SrHgCd₂F₈ (No. 47)
functional: r2SCAN
avg. Bader charge (Sr): 1.72 e
avg. Bader charge (Hg): 1.37 e
avg. Bader charge (Cd): 1.54 e
avg. Bader charge (F): -0.77 e

Cu5GaSi (Cmcm)
functional: r2SCAN
avg. Bader charge (Cu): -0.06 e
avg. Bader charge (Ga): 0.24 e
avg. Bader charge (Si): 0.07 e

ScHfAu₂Ga₂ (No. 187)
functional: r2SCAN
avg. Bader charge (Sc): 1.65 e
avg. Bader charge (Hf): 1.59 e
avg. Bader charge (Au): -1.45 e
avg. Bader charge (Ga): -0.17 e

HoAgS₂ (No. 96)
functional: r2SCAN
avg. Bader charge (Ag): 0.40 e
avg. Bader charge (Ho): 1.99 e
avg. Bader charge (S): -1.20 e

CaEuPb₂ (No. 123)
functional: r2SCAN
avg. Bader charge (Ca): 1.32 e
avg. Bader charge (Eu): 1.17 e
avg. Bader charge (Pb): -1.24 e

Ni₇Ga (No. 187)
functional: r2SCAN
avg. Bader charge (Ni): -0.06 e
avg. Bader charge (Ga): 0.42 e

La₂YAg (No. 44)
functional: r2SCAN
avg. Bader charge (La): 0.58 e
avg. Bader charge (Y): 0.63 e
avg. Bader charge (Ag): -1.70 e

LaY₂Cu (No. 99)
functional: r2SCAN
avg. Bader charge (La): 0.62 e
avg. Bader charge (Y): 0.49 e
avg. Bader charge (Cu): -1.60 e

Ca2Sb2O6(O2) (P-1)
functional: r2SCAN
avg. Bader charge (Ca): 1.64 e
avg. Bader charge (Sb): 3.02 e
avg. Bader charge (O): -1.17 e

C4H14CaN2O7 (P-1)
functional: r²SCAN+rVV10
avg. Bader charge (Ca): 1.65 e
avg. Bader charge (C): 1.04 e
avg. Bader charge (O): -1.30 e
avg. Bader charge (N): -1.15 e
avg. Bader charge (H): 0.40 e

RbTlFeCl₅ (No. 15)
functional: r²SCAN+U+rVV10
avg. Bader charge (Rb): 0.88 e
avg. Bader charge (Tl): 0.77 e
avg. Bader charge (Fe): 1.61 e
avg. Bader charge (Cl): -0.65 e

Cs₂TlPCl₆ (No. 225)
functional: r²SCAN+rVV10
avg. Bader charge (Cs): 0.89 e
avg. Bader charge (Tl): 0.74 e
avg. Bader charge (P): 1.18 e
avg. Bader charge (Cl): -0.62 e